DFT results

[r2SCAN + SOC] BaYGaS4 [P21/m], hole carriers: absolute Seebeck coefficient S(T = 600 K) at doping level N = 1e+18 cm⁻³ = 648 μV/K, absolute Seebeck coefficient S(T = 600 K) at doping level N = 1e+19 cm⁻³ = 450 μV/K, absolute Seebeck coefficient S(T = 600 K) at doping level N = 1e+20 cm⁻³ = 256 μV/K, absolute Seebeck coefficient S(T = 600 K) at doping level N = 1e+21 cm⁻³ = 75 μV/K
[HSE06 + SOC] BaCu2SnS4 [P3121], electron carriers: absolute Seebeck coefficient S(T = 600 K) at doping level N = 1e+18 cm⁻³ = -392 μV/K, absolute Seebeck coefficient S(T = 600 K) at doping level N = 1e+19 cm⁻³ = -204 μV/K, absolute Seebeck coefficient S(T = 600 K) at doping level N = 1e+20 cm⁻³ = -67 μV/K
[HSE06 + SOC] Nb2Co2GaSb [I-42d], hole carriers: absolute Seebeck coefficient S(T = 600 K) at doping level N = 1e+18 cm⁻³ = 619 μV/K, absolute Seebeck coefficient S(T = 600 K) at doping level N = 1e+19 cm⁻³ = 422 μV/K, absolute Seebeck coefficient S(T = 600 K) at doping level N = 1e+20 cm⁻³ = 238 μV/K, absolute Seebeck coefficient S(T = 600 K) at doping level N = 1e+21 cm⁻³ = 118 μV/K
[r2SCAN + SOC] In(NO3)3 [Cc], hole carriers (remark: The holes are so heavy that they may hop rather than move in bands, which the calculation assumes): absolute Seebeck coefficient S(T = 600 K) at doping level N = 1e+18 cm⁻³ = 757 μV/K, absolute Seebeck coefficient S(T = 600 K) at doping level N = 1e+19 cm⁻³ = 558 μV/K, absolute Seebeck coefficient S(T = 600 K) at doping level N = 1e+20 cm⁻³ = 359 μV/K, absolute Seebeck coefficient S(T = 600 K) at doping level N = 1e+21 cm⁻³ = 150 μV/K